Calculated properties

- two-step (AB) thermal ALD of W on single-crystal W(110), A = WBr₅, B = (CH₃)₂NNH₂, doses: 10 Pa for 2 s then 100 Pa for 10 s, with 5 s purges: a mean-field microkinetic model on r²SCAN+rVV10//rev-vdW-DF2 (worse than guessing on published processes) (remark: this model missed its lab check; saturation is unsure, as dense layers rebuild the surface; no growth of W, with solid C favoured; that may be false, as this functional puts deposition too far uphill) net W GPC at 300 °C 0.00 atoms/nm², net W GPC at 400 °C 0.00 atoms/nm²